C49 TiSi2 (001) surface (Cmcm), 3.6 Å thin film
functional: DFT (PBEsol)
remark: doubtful: it includes the strain energy of another functional's geometry
surface energy: 2.03 J/m2

Cu2 Sb1, (100) surface slab, ≈8 Å thick, Cu → Mn substitution at the outermost Cu sites
functional: DFT-LDA
density of states within about 0.2 eV of the Fermi level: 0.882 states/eV per atom
spin polarisation near the Fermi level: -41.44 %
largest spin moment on one atom: 3.535 μB

GaAl2As3 (P3m1), neutral As vacancy (next to 3 Al and 1 Ga), under +1% of biaxial strain in the (0001) plane ({111} on the underlying cubic axes), 54-atom cell, from the pure elements
functional: WC
remark: doubtful: it includes the strain energy of another functional's geometry
defect formation energy: 3.66 eV

B4 Rb4 S3 Se9 (P1)
functional: r2SCAN meta-GGA
density: 3.698 g/cm³
mean distance to the nearest neighbour: 2.298 Å
lattice constant a: 6.099 Å
lattice constant b: 7.281 Å
lattice constant c: 12.43 Å
mean distance from Se to its nearest neighbour: 2.073 Å

Al4 As2 In1 P3 (R3m)
functional: r2SCAN meta-GGA
lattice constant a: 3.986 Å
lattice constant c: 48.88 Å

PtPd3SiGe3 (Pm), neutral Si vacancy, 32-atom cell
functional: DFT (PBE)
mean outward shift of the defect site's first shell of neighbours: 0.090 Å
largest shift of a host atom: 0.157 Å

S5 Te3 V1 Zr1 (P1)
functional: DFT (PBEsol)
density: 5.178 g/cm³
mean distance to the nearest neighbour: 2.467 Å
lattice constant a: 5.702 Å
lattice constant b: 5.944 Å
lattice constant c: 6.490 Å
mean distance from Te to its 3 nearest neighbours: 2.746 Å

Cr1 Si1 Te3 (R-3), two-dimensional (2D) nanosheet, 3L
functional: rVV10
largest spin moment on one atom: 3.004 μB

Ga1 Pt1 Sr1 Zn1 (11-20) surface (R3m), 4.4 Å thin film
functional: DFT (PBEsol)
surface energy: 0.94 J/m2

Bi2 In1 Sb1 Te6 (Pm), two-dimensional (2D) nanosheet, 2L
functional: DFT-LDA
remark: doubtful
electron affinity: 5.08 eV

S1 Se1 Sn1 (P3m1), two-dimensional (2D) nanosheet, 1-layer-thick film
functional: optB88-vdW
cleavage energy: 0.36 J/m2

bcc K (110) surface, 7.4 Å thin film
functional: vdW-DF2
surface energy: 0.19 J/m2
experiment: K (Im-3m): mean surface energy = 0.12 J/m²